First-principles data

- InTaO₂ (space group No. 25): DFT (r2SCAN) volume per atom 17.3 Å³ per atom
- Ta₂O₅ (space group No. 141), spin-unpolarized: DFT (r2SCAN) theoretical density 7.60 g/cm^3, E_coh 7.39 eV per atom [observed: Ta2O5 (phase not stated): cohesive energy = 7.16 eV per atom (atomization enthalpy at 298 K, from measured heats, thermochemical cycle); Ta2O5 (α, orthorhombic (low)): density = 8.3 g/cm³]
- CsMg(BF₄)₃ (space group No. 167): hybrid DFT (HSE06) calculated band gap Eg 10.30 eV
- TaVO3F4 (space group P3m1): DFT (r2SCAN) shear elastic modulus 20 GPa, Young modulus 47 GPa